| Crystal | Space group | Theory | Formation energy [eV atom⁻¹] |
|---|---|---|---|
| AuZrGe2 | P4/nmm | OFR2 | -0.45 |